First-principles data

When the B1 barium sulphide(110) surface (6.8 Å film) is calculated with r2SCAN meta-GGA (remark: doubtful: it includes the strain energy of another functional's geometry), the surface energy σ is 0.81 J/m².

When the B2 AgCd(110) surface (4.7 Å film) is calculated with DFT-LDA (remark: doubtful: it includes the strain energy of another functional's geometry), the surface energy σ is 0.98 J/m².

We ran PET-OMAD-S (machine-learned potential) on the (10-10) surface of HfC (P63mc) (9.8 Å film) and found that its surface energy σ is 2.01 J/m². In the lab, HfC (phase not stated) shows a mean surface energy of 1.825 J/m² (1773 K, multiphase equilibrium).

When the Hf2CSi(100) surface (#31) (6.4 Å film) is calculated with DFT (PBEsol), the surface energy σ is 2.32 J/m².

We ran DFT (PBEsol) on the (001) surface of LiAlO2 (P41212) (4.7 Å film) and found that its surface energy σ is 1.68 J/m².

We ran DFT (PBEsol) on the rocksalt yttrium monoselenide(001) surface (17.1 Å film) and found that its surface energy σ is 0.53 J/m².

When the InVC2(10-10) surface (#186) (14.8 Å film) is calculated with optB88-vdW (remark: doubtful: it includes the strain energy of another functional's geometry), the surface energy σ is 1.71 J/m².

When the Si2CGe(11-20) surface (#156) (6.9 Å film) is calculated with r2SCAN meta-GGA (remark: doubtful: it includes the strain energy of another functional's geometry), the surface energy σ is 0.49 J/m².

When the NbMo(010) surface (#65) (6.9 Å film) is calculated with PET-OMAD-S (machine-learned potential), the surface energy σ is 2.59 J/m².

We ran DFT (PBE) on the (100) surface of Li2GeO3 (Cmc21) (9.6 Å film) (remark: doubtful: it includes the strain energy of another functional's geometry) and found that its surface energy σ is 0.54 J/m².

We ran WC on the Au3Cd(111) surface (#221) (4.9 Å film) (remark: doubtful: it includes the strain energy of another functional's geometry) and found that its surface energy σ is 0.89 J/m².

When the Ta3CN2(010) surface (#38) (13.8 Å film) is calculated with PW91 (remark: doubtful: it includes the strain energy of another functional's geometry), the surface energy σ is 3.26 J/m².

We ran DFT-LDA on the B2 AlRu(110) surface (6.3 Å film) and found that its surface energy σ is 2.59 J/m².

When the (010) surface of V2O5 (Pmmn) (11.6 Å film) is calculated with PET-OMAD-S (machine-learned potential), the surface energy σ is 0.67 J/m².

When the (010) surface of Hf2Ti2CN (Cmmm) (11.4 Å film) is calculated with rev-vdW-DF2 (remark: doubtful: it includes the strain energy of another functional's geometry), the surface energy σ is 2.75 J/m².

When the body-centered cubic molybdenum(111) surface (5.4 Å film) is calculated with MACE-MPA-0 (machine-learned potential), the surface energy σ is 3.20 J/m². In the lab, Mo (Im-3m) shows a mean surface energy of 1.96 J/m² (solid-vapor, at the melting point).

When the 3R-calcium disilicide(10-11) surface (#166) (12.9 Å film) is calculated with r2SCAN meta-GGA (remark: doubtful: it includes the strain energy of another functional's geometry), the surface energy σ is 1.05 J/m².

We ran DFT (PBE) on the ordered Ge0.5Si0.5O2(010) surface (#65) (9.3 Å film) and found that its surface energy σ is 1.01 J/m².

We ran DFT (PBE) on the AuCuSn2(11-20) surface (#164) (4.3 Å film) and found that its surface energy σ is 0.62 J/m².

We ran DFT (PBE) on the Fe2CoNi(110) surface (#123) (6.2 Å film) and found that its surface energy σ is 1.96 J/m².

We ran MACE-MPA-0 (machine-learned potential) on the Nb2AlC MAX phase(10-10) surface (8.0 Å film) and found that its surface energy σ is 2.53 J/m².

We ran DFT (PBE) on the (0001) surface of trigonal Te (P3121) (11.9 Å film) and found that its surface energy σ is 0.28 J/m².

We ran rSCAN on the GaAlNP(11-20) surface (#156) (7.1 Å film) (remark: doubtful: it includes the strain energy of another functional's geometry) and found that its surface energy σ is 0.46 J/m².

When the (11-20) surface of Be3CdS2Te2 (R3m) (7.8 Å film) is calculated with MACE-MPA-0 (machine-learned potential), the surface energy σ is 0.21 J/m².

When the tetragonal gadolinium dicarbide(110) surface (7.8 Å film) is calculated with DFT (PBEsol) (remark: not the ground state), the surface energy σ is 0.72 J/m².

We ran DFT (PBEsol) on the Cs2HF(11-20) surface (#166) (8.6 Å film) and found that its surface energy σ is 0.21 J/m².

We ran PET-OMat-S (machine-learned potential) on the (110) surface of MnFe2Ni3 (Pmmm) (4.0 Å film) and found that its surface energy σ is 1.98 J/m².

When the (001) surface of rutile SnO2 (P42/mnm) (8.0 Å film) is calculated with PBEsol+D3(BJ) (remark: doubtful: it includes the strain energy of another functional's geometry), the surface energy σ is 2.39 J/m².

When the zincblende indium(III) phosphide(110) surface (6.2 Å film) is calculated with MACE-MPA-0 (machine-learned potential), the surface energy σ is 0.57 J/m². When it is measured, the surface energy is 0.86 J/m² ((110) face, fracture surface energy).

When the (10-10) surface plane of VSe (vanadium(II) selenide) (#194) (12.7 Å film) is calculated with DFT (PBE) (remark: doubtful: it includes the strain energy of another functional's geometry), the surface energy σ is 0.74 J/m².

When the ordered Cd0.5Hg0.5S0.5Se0.5(11-20) surface (#160) (6.4 Å film) is calculated with DFT-LDA, the surface energy σ is 0.47 J/m².

When the (001) surface of monoclinic CoSb2 (P21/c) (11.7 Å film) is calculated with DFT (PBE), the surface energy σ is 0.79 J/m².